{"compound": "Ta3Cr", "space_group": "P4/mmm", "system": "neutral Ta vacancy (13-fold site), 32-atom cell", "method": "r²SCAN", "N(E) within ~0.4 eV of EF [states/eV per atom]": 1.127}
{"compound": "Cr2NiB2", "space_group": "P4/mbm", "method": "r²SCAN-L", "N(E) within ~0.4 eV of EF [states/eV per atom]": 0.744}
{"compound": "Ti4VC2N3", "space_group": "R3m", "system": "point defect Pb_{Ti} (site 1 of 4), 1 out of 16", "method": "r²SCAN+SOC", "N(E) within ~0.4 eV of EF [states/eV per atom]": 0.398}
{"compound": "V2CuPtPd12", "space_group": "I4/mmm", "method": "HSE", "N(E) within ~0.4 eV of EF [states/eV per atom]": 0.546}
{"compound": "CaMgGa2", "space_group": "P4/mmm", "system": "point defect Pb_{Ga}, 1 out of 16", "method": "DFT-LDA", "N(E) within ~0.4 eV of EF [states/eV per atom]": 0.358}
{"compound": "V7Cr", "space_group": "I4/mmm", "method": "HSE12", "N(E) within ~0.4 eV of EF [states/eV per atom]": 1.029}
{"compound": "HfTiMoSi6", "space_group": "P2", "system": "point defect Ag_{Ti}, 1 out of 4", "method": "optPBE-vdW", "N(E) within ~0.4 eV of EF [states/eV per atom]": 0.323}
{"compound": "FeMnAl2", "space_group": "P4/mmm", "system": "point defect V_{Fe}×, cell size N_atoms = 32", "method": "r²SCAN+rVV10", "remark": "doubtful: it relaxed to a cell whose proportions differ from the given one's by over 8%", "N(E) within ~0.4 eV of EF [states/eV per atom]": 0.613, "near-EF spin polarization [%]": -47.71, "total spin moment ms of the cell [μB]": 41.02, "max. atomic spin moment ms [μB]": 3.480}
{"compound": "α-diplatinum silicide", "system": "point defect Ag_{Pt}, 1 out of 16", "method": "HSEsol", "N(E) within ~0.4 eV of EF [states/eV per atom]": 0.201}
{"compound": "YbBi2O4Br", "space_group": "P4/mmm", "system": "point defect Bi_{Yb}×, cell size N_atoms = 32", "method": "HSE", "N(E) within ~0.4 eV of EF [states/eV per atom]": 0.206}
{"compound": "Sr5IrSnN2", "space_group": "P4/mmm", "system": "point defect V_{N}×, cell size N_atoms = 36", "method": "BLYP", "remark": "not the ground state", "N(E) within ~0.4 eV of EF [states/eV per atom]": 0.632, "near-EF spin polarization [%]": -5.29, "total spin moment ms of the cell [μB]": 4.749, "max. atomic spin moment ms [μB]": 0.815}
{"compound": "Mg3Cu8In", "space_group": "Cm", "method": "BEEF-vdW", "N(E) within ~0.4 eV of EF [states/eV per atom]": 0.390}
{"compound": "Cu2NiAsS4", "space_group": "I-42m", "system": "point defect Co_{Cu}, 1 out of 8", "method": "r²SCAN", "N(E) within ~0.4 eV of EF [states/eV per atom]": 0.548}
{"compound": "ZrTa2AlC2", "space_group": "P63/mmc", "system": "Hf substituting for Zr, 1 in 8", "method": "HSE", "N(E) within ~0.4 eV of EF [states/eV per atom]": 0.235}
{"compound": "θ-Al2Cu", "system": "point defect Mg_{Cu}, 12.5% Mg doping", "method": "v2-sregTM", "remark": "doubtful: the k-mesh, or the interpolation on it, may be too coarse", "N(E) within ~0.4 eV of EF [states/eV per atom]": 0.332}
{"compound": "Li2CuRhO4", "space_group": "P2/m", "method": "r²SCAN+D3(BJ)", "N(E) within ~0.4 eV of EF [states/eV per atom]": 0.344, "near-EF spin polarization [%]": -7.21, "max. atomic spin moment ms [μB]": 0.431}